Computed values

Crystal	Case	Functional	Remark	Result
crystalline AlV/amorphous Al₂O₃ interface, with 4.5 interfacial O atoms per nm²	-	r²SCAN	a learned potential made the glass	electrode work function (WF) after interface cleavage 4.264 eV; W_sep (unrelaxed) 2.237 J/m2
tetragonal NbTe₄(110) deposited on cubic BAs(110)	-	r2SCAN+rVV10	this method failed a lab check: work of separation	work of separation (WoS) 0.89 J/m2
P63/mmc PtSb(10-10) on P-3m1 MgI2(0001)	-	r2SCAN+rVV10 with HSE06 band edges	this method failed a lab check: a barrier's change between two metals on one substrate	Schottky barrier Φ_n 1.87 eV; Schottky barrier Φ_p 2.27 eV
S_Si at the A-type NiSi₂/Si(111) interface	1.95×10¹⁴ per cm²	r²SCAN	a lone dopant may differ; an idealized interface; this method failed its lab check	electron barrier height 0.26 eV; φ_B,p 0.52 eV
Y(0001) on MoN(10−10) (δ-MoN structure)	-	r2SCAN+rVV10	this method failed its lab check	interfacial cleavage energy 3.33 J/m2; min(W_sep, 2γ_metal) 2.42 J/m2; contact angle θ 0 deg
Er3Si5 on Si(001), with segregated H	-	r2SCAN with HSE06 band edges	this method failed its lab check; 4f levels left out	Schottky barrier Φ_n 0.19 eV; Schottky barrier Φ_p 0.93 eV
orthorhombic Ba₅Sb₄(001) with a cubic LuPd(100) overlayer	-	r2SCAN+rVV10 with HSE06 band edges	this method failed a lab check: a barrier's change between two metals on one substrate	Schottky barrier Φ_n 0.42 eV; Schottky barrier Φ_p 0.30 eV
orthorhombic Ca₂Ge(011) with a bcc V(110) overlayer	-	r2SCAN+rVV10 with HSE06 band edges	this method failed a lab check: a barrier's change between two metals on one substrate	Schottky barrier Φ_n 0.54 eV; Schottky barrier Φ_p 0.16 eV